Calculated properties

[DFT-r2SCAN] Ca2Ni4Ge3Si (P-4m2): electrons per atom (filled shells, Si 3p) = 3.1, band centre from the Fermi level (filled shells, Si 3p) = -3.55 eV